Formula & Case & Functional & Remark & Result \\
\hline
an O vacancy near the interface of GeO2 on Ge(001) & 4.9 Å into the amorphous GeO2 from interface 2, at a site bonded to 2 Ge & TASK & one site in one model; one charge is only metastable; not converged with the cell's size; the same calculation in HSE06 missed its lab check & E$_{t}$ − E$_{v}$ (+2/+1), Ge -0.31 eV; E$_{t}$ − E$_{v}$ (+2/0), Ge -0.31 eV; E$_{t}$ − E$_{v}$ (+1/0), Ge -0.32 eV \\
threefold-coordinated Ge atom bonded to two Ge and one O, close to the Al$_{2}$O$_{3}$/Ge(001) interface & in the germanium layer, 0.2 Å away from interface 2 with Al$_{2}$O$_{3}$, bottom (001) face & HSE06 hybrid DFT & one site in one model; a metastable level; this method failed its lab check on Si and SiC & E$_{t}$ − E$_{v}$ (+1/0), Ge 0.36 eV; E$_{C}$ − E$_{t}$ (+1/0, Ge) 0.31 eV; defect level (+1/0) above E$_{V}$ of a-Al$_{2}$O$_{3}$ 2.61 eV; CTL (+1/0) depth below the a-Al$_{2}$O$_{3}$ CBM 2.83 eV; E$_{t}$ − E$_{v}$ (0/-1), Ge 0.15 eV; E$_{C}$ − E$_{t}$ (0/-1, Ge) 0.51 eV \\